{"compound": "tripotassium orthovanadate", "space_group": "P6₃", "method": "r²SCAN", "density ρ [g/cm³]": 2.14, "atomisation energy per atom [eV per atom]": 4.62}
{"compound": "nickeline (NiAs)", "space_group": "P63/mmc", "method": "r²SCAN", "density ρ [g/cm³]": 7.87, "atomisation energy per atom [eV per atom]": 4.05, "density of states at the Fermi energy [per eV per atom]": 0.464, "measured": "density 7.57 g/cm³ (niccolite, 273 K)"}
{"compound": "BeGa2SnAs4", "space_group": "I-42m", "method": "r²SCAN", "density ρ [g/cm³]": 5.23, "energy relative to competing phases [meV/atom]": -2, "atomisation energy per atom [eV per atom]": 3.38}
{"compound": "TiTaB₂", "space_group": "Cmcm", "method": "r²SCAN", "density ρ [g/cm³]": 9.59, "energy relative to competing phases [meV/atom]": 23, "atomisation energy per atom [eV per atom]": 7.14, "density of states at the Fermi energy [per eV per atom]": 0.31}
{"compound": "AcAsSe", "space_group": "Pnma", "method": "r²SCAN", "density ρ [g/cm³]": 7.36, "energy relative to competing phases [meV/atom]": -69, "atomisation energy per atom [eV per atom]": 4.77}
{"compound": "PbO2", "space_group": "P2/m", "method": "r²SCAN", "density ρ [g/cm³]": 8.89, "energy relative to competing phases [meV/atom]": 91, "atomisation energy per atom [eV per atom]": 3.71, "density of states at the Fermi energy [per eV per atom]": 0.08, "measured": "PbO2 (tetragonal, P42/mnm): cohesive energy 3.3235 eV per atom (0 K); PbO2 (β, P42/mnm): density 9.375 g/cm³ (single crystal)"}
{"compound": "Na2LiCN2", "space_group": "P4/nmm", "method": "r2SCAN+rVV10", "density ρ [g/cm³]": 1.63, "energy relative to competing phases [meV/atom]": 50, "atomisation energy per atom [eV per atom]": 4.06, "density of states at the Fermi energy [per eV per atom]": 0.11}
{"compound": "Zn5S3F4", "space_group": "C2221", "method": "r2SCAN+rVV10", "density ρ [g/cm³]": 4.58, "energy relative to competing phases [meV/atom]": 52, "atomisation energy per atom [eV per atom]": 3.51}
{"compound": "CaB", "space_group": "Cmcm", "method": "r²SCAN", "density ρ [g/cm³]": 2.09, "atomisation energy per atom [eV per atom]": 4.35, "density of states at the Fermi energy [per eV per atom]": 0.406}
{"compound": "ScTiN", "space_group": "Cmmm", "method": "r²SCAN", "density ρ [g/cm³]": 4.27, "energy relative to competing phases [meV/atom]": 106, "atomisation energy per atom [eV per atom]": 5.86, "density of states at the Fermi energy [per eV per atom]": 0.50}
{"compound": "ScHf₃C₃N", "space_group": "Pm3̄m", "method": "r²SCAN", "density ρ [g/cm³]": 10.69, "energy relative to competing phases [meV/atom]": 120, "atomisation energy per atom [eV per atom]": 7.58, "density of states at the Fermi energy [per eV per atom]": 0.13}
{"compound": "pyrite copper disulphide", "method": "r²SCAN", "density ρ [g/cm³]": 4.38, "energy relative to competing phases [meV/atom]": 11, "atomisation energy per atom [eV per atom]": 3.44, "density of states at the Fermi energy [per eV per atom]": 0.48, "measured": "density 4.24 g/cm³ (pyrite type)"}
{"compound": "Ba₂Sc₂(B₂O₅)(BO₃)₂", "space_group": "C2/c", "method": "r²SCAN", "density ρ [g/cm³]": 4.20, "energy relative to competing phases [meV/atom]": 30, "atomisation energy per atom [eV per atom]": 6.72}
{"compound": "YPd₄HgCd", "space_group": "Cmmm", "method": "LDA", "density ρ [g/cm³]": 11.85, "energy relative to competing phases [meV/atom]": 29, "density of states at the Fermi energy [per eV per atom]": 0.18}
{"compound": "BaPdPt₂", "space_group": "C2/m", "method": "r²SCAN", "density ρ [g/cm³]": 12.21, "energy relative to competing phases [meV/atom]": 45, "atomisation energy per atom [eV per atom]": 5.02, "density of states at the Fermi energy [per eV per atom]": 0.42}
{"compound": "BaMg16Zn15Te32", "space_group": "P-42m", "method": "HSEsol", "density ρ [g/cm³]": 4.64, "energy relative to competing phases [meV/atom]": 42}
{"compound": "Nb₁₂SnSi₅C₆", "space_group": "P6̄2m", "method": "r²SCAN", "density ρ [g/cm³]": 7.02, "energy relative to competing phases [meV/atom]": 94, "atomisation energy per atom [eV per atom]": 6.80, "density of states at the Fermi energy [per eV per atom]": 0.35}
{"compound": "Ge2VO6", "space_group": "C2/c", "method": "r2SCAN+U", "density ρ [g/cm³]": 4.28, "energy relative to competing phases [meV/atom]": 97}
{"compound": "ZnBe3Te4", "space_group": "P-43m", "method": "r²SCAN", "density ρ [g/cm³]": 5.19, "energy relative to competing phases [meV/atom]": 17, "atomisation energy per atom [eV per atom]": 3.22}
{"compound": "Ta2CoAu", "space_group": "P4/nmm", "method": "r²SCAN", "density ρ [g/cm³]": 15.94, "energy relative to competing phases [meV/atom]": 81, "atomisation energy per atom [eV per atom]": 6.11, "density of states at the Fermi energy [per eV per atom]": 0.58}
{"compound": "AlTa9Se19", "space_group": "Cm", "method": "r2SCAN+D4", "density ρ [g/cm³]": 5.79, "energy relative to competing phases [meV/atom]": 118, "density of states at the Fermi energy [per eV per atom]": 0.32}
{"compound": "Ca₂IrTaO₆", "space_group": "P2₁/c", "method": "r²SCAN", "density ρ [g/cm³]": 7.73, "energy relative to competing phases [meV/atom]": 43, "atomisation energy per atom [eV per atom]": 6.31}
{"compound": "NiAs-type IrSn", "method": "r²SCAN", "density ρ [g/cm³]": 13.28, "energy relative to competing phases [meV/atom]": -19, "atomisation energy per atom [eV per atom]": 5.41, "density of states at the Fermi energy [per eV per atom]": 0.37}
{"compound": "Bi₃Ga₅O₁₂", "space_group": "R3c", "method": "r2SCAN+rVV10", "density ρ [g/cm³]": 8.52, "energy relative to competing phases [meV/atom]": 124, "atomisation energy per atom [eV per atom]": 4.59}
{"compound": "MgTiMoO₆", "space_group": "P3", "method": "r²SCAN", "density ρ [g/cm³]": 4.42, "atomisation energy per atom [eV per atom]": 5.92}
{"compound": "Ca₃Ga", "space_group": "Cmcm", "method": "r²SCAN", "density ρ [g/cm³]": 2.34, "energy relative to competing phases [meV/atom]": 27, "atomisation energy per atom [eV per atom]": 2.58, "density of states at the Fermi energy [per eV per atom]": 0.50}
{"compound": "Be5CN2", "space_group": "I-4m2", "method": "r²SCAN", "density ρ [g/cm³]": 2.59, "energy relative to competing phases [meV/atom]": 110, "atomisation energy per atom [eV per atom]": 5.28}
{"compound": "Ta₂Nb₃C₄", "space_group": "C2/m", "method": "r²SCAN", "density ρ [g/cm³]": 10.37, "energy relative to competing phases [meV/atom]": 33, "atomisation energy per atom [eV per atom]": 7.97, "density of states at the Fermi energy [per eV per atom]": 0.28}
{"compound": "NaLiGd₂Mg₂Si₂O₈F₄", "space_group": "I4₁/acd", "method": "r²SCAN", "density ρ [g/cm³]": 4.79, "atomisation energy per atom [eV per atom]": 5.89}
{"compound": "Rb6ZnAs2Te", "space_group": "R-3m", "method": "r2SCAN+rVV10", "density ρ [g/cm³]": 3.29, "energy relative to competing phases [meV/atom]": 1, "atomisation energy per atom [eV per atom]": 2.27}
{"compound": "Pd₃B₂", "space_group": "Pbcn", "system": "spin polarization neglected", "method": "r²SCAN", "density ρ [g/cm³]": 9.48, "atomisation energy per atom [eV per atom]": 5.02, "density of states at the Fermi energy [per eV per atom]": 0.232}
{"compound": "Sr₂PaN₃", "space_group": "C2/m", "method": "r2SCAN+rVV10", "density ρ [g/cm³]": 7.21, "energy relative to competing phases [meV/atom]": -109, "atomisation energy per atom [eV per atom]": 5.71}